DFT results

| compound | symmetry | case | theory | remark | formation energy E$_f$ [eV] |
|---|---|---|---|---|---|
| Mg$_2$WRh$_3$ | P4/mmm | neutral Mg vacancy, 24-atom cell, from the pure elements | HSE | doubtful: it includes the strain energy of another functional's geometry | 3.1 |
| YSc$_2$Rh$_3$ | P4/mmm | neutral Rh on the Y site, 24-atom cell, from the pure elements | GGA-PBEsol | - | 1.8 |
| BaSn$_5$Te$_6$ | C2/m | neutral Te vacancy (site 2 of 2), 36-atom cell, from the pure elements | PET-MAD-S 1.6 (machine-learned potential) | - | 2.0 |
| AgNCO | R3m | neutral H interstitial defect, 32-atom cell, from the pure elements | GGA-PBEsol | doubtful: the cell's symmetry or starting geometry may have kept it from a lower structure | 1.7 |
| In$_8$P$_4$As$_3$Sb | P3m1 | neutral In vacancy (site 1 of 8), 48-atom cell, from the pure elements | r²SCAN | - | 4.4 |
| Ga4Al2P3As3 | Pm | neutral Al-on-As antisite (site 1 of 3), 24-atom cell, from the pure elements | r²SCAN | - | 3.8 |
| TiSnTaS$_6$ | Cm | neutral S interstitial, 27-atom cell, from the pure elements | r2SCAN+D3(BJ) | - | 1.7 |
| MgZr$_6$N | P-1 | neutral Mg on the Zr site (12-fold site), 24-atom cell, from the pure elements | HSE | doubtful: it includes the strain energy of another functional's geometry | 0.8 |